Calculated properties

According to r2SCAN, the (11-20) surface of SrPuO4 [R-3m] (7.8 Å film) has an ionization potential (IP) of 4.39 eV.